Formula & Symmetry & Case & Theory & Remark & Result \\
\hline
Cu$_2$CdSiSSe$_3$ & Cm, no. 8 & - & HLE16 & doubtful & reciprocal of the direction-averaged inverse hole effective mass 0.613 m0 \\
Bi$_3$Sb$_5$O$_4$S$_8$ & Imm2, no. 44 & - & rev-vdW-DF2 & doubtful: the gap is so narrow that the bands may be inverted & reciprocal of the direction-averaged inverse hole effective mass 0.137 m0 \\
LaLuTa$_2$N$_4$O$_2$ & Fmm2, no. 42 & - & hybrid DFT (HSE06) & - & reciprocal of the direction-averaged inverse hole effective mass 0.512 m0; median optical transition energy 6.497 eV \\
CdPbHg$_2$Zn$_2$S$_6$ & P1, no. 1 & - & DFT (r2SCAN) & - & reciprocal of the direction-averaged inverse hole effective mass 0.609 m0; formation energy referenced to the C2 phases of CdHgZnS$_3$ and PbHgZnS$_3$ 9.368 meV/atom \\
ZnSiO$_3$ & Pnc2, no. 30 & - & vdW-DF3-opt2 & - & reciprocal of the direction-averaged inverse hole effective mass 1.851 m0 \\
In2SnMoO8 & Cmmm & - & WC & - & reciprocal of the direction-averaged inverse hole effective mass 1.901 m0 \\
Lu$_6$TeO$_{12}$ & R$\bar{3}$, no. 148 & - & r2SCAN+D3(BJ) & - & reciprocal of the direction-averaged inverse hole effective mass 2.155 m0 \\
Zr$_4$O$_4$TeS$_3$ & Cm, no. 8 & - & r2SCAN+D3(BJ) & doubtful: the gap is so narrow that the bands may be inverted & reciprocal of the direction-averaged inverse hole effective mass 0.414 m0 \\
hafnium tin platinum selenide HfSnPtSe$_6$ & R3, no. 146 & - & r2SCAN+rVV10 & - & reciprocal of the direction-averaged inverse hole effective mass 0.554 m0 \\
Pd$_2$GeO$_6$ & C2/m, no. 12 & two-dimensional (2D) nanosheet, number of layers: 3 & HLE16 & - & reciprocal of the direction-averaged inverse hole effective mass 2.893 m0 \\
TaOI$_2$ & C2/m, no. 12 & - & rVV10 & doubtful & reciprocal of the direction-averaged inverse hole effective mass 1.786 m0 \\
strontium hafnium oxide Sr$_6$HfO$_8$ & Fm$\bar{3}$m, no. 225 & - & mBJ & doubtful & reciprocal of the direction-averaged inverse hole effective mass 1.500 m0 \\